First-principles data

| Crystal | System | Method | Remark | Result |
|---|---|---|---|---|
| Pd at the Σ19 (116)[1-10] symmetric tilt grain boundary in bcc Mo | substituting for Mo 0.9 Å from the boundary plane, one solute atom per 0.61 nm² | r²SCAN | this method missed its lab check | energy change on moving the solute from a substitutional site in bulk Mo to the segregation site -1.06 eV |
| ruthenium at the coincidence-lattice interface between Mo(110) and the Si-terminated (111) face of cubic 3C-SiC | one solute per 0.84 nm² of interface, lattice-matched at 6:5 surface cells with a 19.5° twist, mismatch strain of 2.3% and 0.2% taken up by SiC | PBEsol | not checked against measurements; an idealized interface, with no sites tried inside the SiC | E_seg,min (from a bulk Mo substitutional site, negative if bound) -0.67 eV |